crystal & symmetry & method & remark & result \\
\hline
Ta8Si & I4/mmm & PBEsol & without LO-TO splitting & highest-frequency Γ mode without LO–TO splitting 305 cm^-1 \\
Ba2Rh2Zn & R-3m & PET-MAD-S 1.6 (machine-learned potential) & - & formation energy -0.4 eV atom⁻¹ \\
tetragonal Cs3AlF6 & I4/m, tetragonal & GW (G0W0 from HSE06) & - & calculated bandgap 10.4 eV \\
hexagonal TiWInC & P6_3mc, hexagonal & PBEsol+DMFT & - & long-time d-shell moment in the paramagnet (maximum over sites) 0.067 μ_B; max. instantaneous d moment 1.570 μ_B; mass enhancement m*/m 1.057 \\